{"compound": "Si(111) with a full monolayer of H in on-top sites", "system": "those unreacted Si-H bonds that were held in place (4 per cell) around the step Si-H* + SiMe3(NMe2) → Si-SiMe3* + HNMe2, cell covering 1.2 square nanometres", "method": "finite-field PBEsol", "remark": "not checked against measurements; the product may have lower forms; each bond is taken as a local mode", "summed infrared intensity of their stretches (after the step, field normal to the surface) [km/mol]": 41}
{"compound": "β-Si3N4(0001) with surface densities of 6.0 nm⁻² for NH2 and 6.0 nm⁻² for NH", "system": "those unreacted N-H bonds that were held in place (22 per cell) around the step N-H* + SiMe2(NMe2)2 → N-SiMe(NMe2)2* + CH4, cell covering 1.5 square nanometres", "method": "finite-field PBEsol", "remark": "not checked against measurements; the product may have lower forms; each bond is taken as a local mode", "summed infrared intensity of their stretches (after the step, field normal to the surface) [km/mol]": 204}
{"compound": "(0001)-oriented α-Al2O3 with a hydroxylated surface (15.3 bridging OH sites/nm²)", "system": "those unreacted O-H bonds that were held in place (17 per cell) around the step O-H* + SiPh(OMe)3 → O-SiPh(OMe)2* + MeOH, cell covering 1.4 square nanometres", "method": "finite-field PBEsol", "remark": "not checked against measurements; the product may have lower forms; each bond is taken as a local mode", "summed infrared intensity of their stretches (after the step, field normal to the surface) [km/mol]": 82}
{"compound": "α-cristobalite SiO2(101) with 4.9 single silanols per nm²", "system": "those unreacted O-H bonds that were held in place (1 per cell) around the step O-H* + MoOCl4 → O-MoOCl3* + HCl, 1.6 nm² cell", "method": "finite-field PBEsol", "remark": "not checked against measurements; the product may have lower forms; each bond is taken as a local mode", "summed infrared intensity of their stretches (after the step, field normal to the surface) [km/mol]": 2}
{"compound": "amine-functionalized monoclinic HfO2(001) (3.8 bridging NH2 per nm², 3.8 bridging OH per nm²)", "system": "those unreacted O-H bonds that were held in place (3 per cell) around the step N-H* + SiMe3(NMe2) → N-SiMe3* + HNMe2, cell covering 1.1 square nanometres", "method": "finite-field PBEsol", "remark": "not checked against measurements; each bond is taken as a local mode", "summed infrared intensity of their stretches (before the step, field normal to the surface) [km/mol]": 3}